DFT results

Within SevenNet-0+D3(BJ) (machine-learned potential), Be2CuScTe4 (#39) is found to have an E_form of -0.41 eV atom⁻¹. nevskite (bismuth monoselenide) (#164) was studied in r²SCAN+D3(BJ), where its E_form equals -0.36 eV atom⁻¹. As measured, it has a formation enthalpy of -48.1 kJ/mol, or -0.249 eV/atom (298.15 K, direct synthesis calorimetry). Within SevenNet-0 (machine-learned potential), Ag2ZnCl4 (Ama2) is found to have an E_form of -0.81 eV atom⁻¹. CsHfSb (#129) was studied in r²SCAN+rVV10 (remark: doubtful: it includes the strain energy of another functional's geometry), where its E_form equals -0.39 eV atom⁻¹. Nb2RhCu3Al2 (#156) was studied in hybrid DFT (HSE06), where its E_form equals -0.28 eV atom⁻¹. Hf5Pt3 (#115) was studied in DFT (PBEsol), where its E_form equals -0.75 eV atom⁻¹. Within SCAN+rVV10, NiZnCl6 (#148) (remark: doubtful: it includes the strain energy of another functional's geometry) is found to have an E_form of -0.80 eV atom⁻¹. Within DFT (r2SCAN), Ti2VPtN (#123) is found to have an E_form of -1.21 eV atom⁻¹.